First-principles data

According to HSEsol, NiC2N2SeS (space group Cm) (remark: doubtful: it includes the strain energy of another functional's geometry) has an energy of mixing from NiC2N2S2 and NiC2N2Se2 in the C2/m structure of 3.003 meV/atom.